Computed values

The H-C pair (H_i–C_N) in AlN (aluminum nitride) (charge +1, Cs symmetry, local vibrational mode: the highest of 2, mainly a stretch of C-H) was studied in r2SCAN meta-GGA, where its single-mode anharmonic fundamental ν_01 equals 2834 cm-1, its anharmonic first-overtone frequency equals 5527 cm-1, its anharmonic v = 0 → 1 transition wavenumber on deuteration (H → D) equals 2110 cm-1, its ν(H)/ν(D) (anharmonic) equals 1.343 and its relative anharmonic correction to the harmonic frequency equals -4.7 %. Within r2SCAN meta-GGA, the H-Sr pair (H_i–Sr_Hf) in o-hafnium oxide [Pca2_1, orthorhombic] (charge -1, C1 symmetry, local vibrational mode: the highest of 3, mainly a stretch of O-H) (remark: the structure may be metastable in r2SCAN) is found to have a single-mode anharmonic fundamental ν_01 of 3390 cm-1, an anharmonic first-overtone frequency of 6572 cm-1, an anharmonic v = 0 → 1 transition wavenumber on deuteration (H → D) of 2506 cm-1, a ν(H)/ν(D) (anharmonic) of 1.352 and a relative anharmonic correction to the harmonic frequency of -5.5 %. Within r2SCAN meta-GGA, O on P's site next to interstitial H in zinc-blende InP [F-43m] (charge +2, Cs symmetry, local vibrational mode: the highest of 5, mainly a stretch of O-H) (remark: the structure may be metastable in r2SCAN) is found to have a single-mode anharmonic fundamental ν_01 of 3442 cm-1, an anharmonic first-overtone frequency of 6702 cm-1, an anharmonic v = 0 → 1 transition wavenumber on deuteration (H → D) of 2541 cm-1, a ν(H)/ν(D) (anharmonic) of 1.355 and a relative anharmonic correction to the harmonic frequency of -4.8 %.